Computed values

the reaction Al(CH3CH(CH2)CH3)3Cl* → Al(CH3CH(CH2)CH3)2Cl* + CH3CH(CH2)CH3* on Al/Cu-terminated θ-CuAl2(101) was studied in rev-vdW-DF2 (remark: this method missed its lab check), where its activation barrier from the adsorbed reactant equals 0.24 eV.

IrO(CH2CHCHCH2)(ads) → Ir(CH2CHCHCH2)(ads) + O(ads) on the Ir(211) surface was studied in r²SCAN+rVV10//rev-vdW-DF2 (remark: the same calculation in rev-vdW-DF2 missed its lab check), where its activation barrier from the adsorbed reactant equals 0.60 eV.

the reaction HfCp(NH)Cl2* → HfCp(NH)Cl* + Cl* on Hf/N-terminated HfN(100) was studied in rev-vdW-DF2 (remark: this method missed its lab check), where its activation barrier from the adsorbed reactant equals 0.07 eV.

the reaction SiH3Cl* → SiH3* + Cl* on Si-terminated MnP-type RhSi(011) (axes b < a < c) precovered with 4.4 PF3 per nm² (in-plane cell area 1.58 nm²) was studied in RPBE//rev-vdW-DF2 (remark: an adsorbed state may be short-lived; the reactant is unbound in this method, so this means little), where its activation barrier from the adsorbed reactant equals 2.21 eV.

the reaction Mo((CH3)3CN)2(N(CH3)2)2* → Mo((CH3)3CN)2(N(CH3)2)* + N(CH3)2* on Mo(110) precovered with 2.3 (CH3)3CN per nm² (in-plane cell area 1.75 nm²) was studied in optB88-vdW//rev-vdW-DF2 (remark: the same calculation in rev-vdW-DF2 missed its lab check on clean surfaces' barriers), where its activation barrier from the adsorbed reactant equals 0.52 eV, its energy of the transition state relative to the gas-phase reactant equals -1.45 eV and its energy of the transition state less that on the clean surface, both relative to the gas equals 2.56 eV.

the reaction HCHO* → CH2* + O* on Al-terminated NiAl(100) was studied in RPBE//rev-vdW-DF2, where its activation barrier from the adsorbed reactant equals 0.71 eV and its energy of the transition state relative to the gas-phase reactant equals -1.33 eV.

the reaction BHCl2* → BHCl* + Cl* on Rh(100) was studied in r²SCAN+rVV10//rev-vdW-DF2 (remark: the same calculation in rev-vdW-DF2 missed its lab check; further bonds break past the saddle), where its activation barrier from the adsorbed reactant equals 0.00 eV and its energy of the transition state relative to the gas-phase reactant equals -2.33 eV.

the reaction SiBrCl3* → SiCl3* + Br* on Si-terminated ZrSi2(021) (axes c < a < b) was studied in r²SCAN+rVV10//rev-vdW-DF2 (remark: the same calculation in rev-vdW-DF2 missed its lab check; DFT didn't follow the whole path), where its activation barrier from the adsorbed reactant equals 0.29 eV and its energy of the transition state relative to the gas-phase reactant equals -0.12 eV.

Within rev-vdW-DF2, CH3OH* → CH2OH* + H* on Ru(0001) precovered with 2.0 CH2CHCHCH2/nm² (in-plane cell area 1.02 nm²) (remark: this method missed its lab check on clean surfaces' barriers) is found to have an activation barrier from the adsorbed reactant of 0.71 eV and a reverse activation barrier from the separately adsorbed products of 0.92 eV.

the reaction Hf(CH3O)(MeCp)2(CH3)* → Hf(CH3O)(MeCp)(CH3)* + (MeCp)* on Si-terminated HfSi(210) (axes b < c < a) was studied in r²SCAN+rVV10//rev-vdW-DF2 (remark: the same calculation in rev-vdW-DF2 missed its lab check; DFT didn't follow the whole path), where its activation barrier from the adsorbed reactant equals 1.06 eV and its energy of the transition state relative to the gas-phase reactant equals -1.02 eV.

the reaction WO2Cl2* → WOCl2* + O* on Si-terminated tetragonal WSi2(112) precovered with 14.5 Si per nm² (1.24 nm² cell) was studied in r²SCAN+rVV10//rev-vdW-DF2 (remark: the same calculation in rev-vdW-DF2 missed its lab check on clean surfaces' barriers; the surface itself rearranges; the saddle has no imaginary mode on a rigid slab; the search may have missed a lower arrangement of the layer; the saddle is mainly another motion than the bond's breaking), where its activation barrier from the adsorbed reactant equals 0.72 eV.

the reaction Ti(N(CH3)2)3(Cp)* → Ti(cyclo[CCHCHCHCH])(N(CH3)2)3* + H* on Si-terminated C54-TiSi2(111) precovered with 4.4 I per nm² (in-plane cell area 1.82 nm²) was studied in RPBE//rev-vdW-DF2 (remark: the layer rearranges into a higher form than its reference, and a lower one may exist; the reactant is unbound in this method, so this means little), where its activation barrier from the adsorbed reactant equals 2.90 eV.

the elementary step Si3H8* → SiH3SiH2SiH2* + H* on RuSi(110) (CsCl structure, Ru/Si termination) precovered with 14.4 Si nm⁻² (in-plane cell area 0.97 nm²) was studied in RPBE//rev-vdW-DF2 (remark: the reactant is unbound in this method, so this means little), where its activation barrier from the adsorbed reactant equals 0.79 eV.

Within r²SCAN+rVV10//rev-vdW-DF2, the reaction BHOC(CH3)(CHC(CH3)(O))* → acac* + BH* on Pt(111) (acac: acetylacetonate) (remark: the same calculation in rev-vdW-DF2 missed its lab check) is found to have an activation barrier from the adsorbed reactant of 1.05 eV.

the reaction SiH3CH3* → CH3* + SiH3* on Si-terminated NbSi2(10-12) precovered with 7.8 CH3 per nm² (1.53 nm² cell) was studied in optB88-vdW//rev-vdW-DF2 (remark: the same calculation in rev-vdW-DF2 missed its lab check on clean surfaces' barriers; the surface itself rearranges; the barrier may be far too high, as the path may not begin at the reactant's lowest pose; the layer rearranges into a higher form than its reference, and a lower one may exist; may include a further rebuilding of the surface; only an estimate, as no saddle converged), where its activation barrier from the adsorbed reactant equals 1.83 eV.

Within rev-vdW-DF2, the reaction Ru(chd)(CO)3* → Ru(CO)3* + chd* on Al-terminated RuAl(100) precovered with 1.9 CH3CH(CH2)CH3 per nm² (1.61 nm² cell, chd: 1,3-cyclohexadiene) (remark: this method missed its lab check on clean surfaces' barriers; a lower path may have been missed; DFT didn't follow the whole path) is found to have an activation barrier from the adsorbed reactant of 0.66 eV.